DFT results

Compound  Case  Functional  Remark  Result
silicon-I  substitutional iridium (Ir_Si), neutral charge state with 1 unpaired electron  HSE  rough, as its electronic state depends on the k-points  on-site spring constant k_min of iridium in the most compliant direction 17.3 eV/Å²; on-site IFC of Ir (intermediate axis) 17.3 eV/Å²; Ir self-force constant along the stiffest principal axis 19.8 eV/Å²
3C-silicon carbide  iridium atom occupying a silicon lattice site (Ir_Si), charge state +1  GGA-PBEsol  from a small supercell, whose images affect the defect strongly  onsite force constant Φii of the iridium atom along any direction 22.6 eV/Å²
α-alumina  iridium atom occupying an aluminum lattice site (Ir_Al), zero net charge  HSE  -  on-site spring constant k_min of iridium in the most compliant direction 45.7 eV/Å²; on-site IFC of Ir (intermediate axis) 48.9 eV/Å²; Ir self-force constant along the stiffest principal axis 48.9 eV/Å²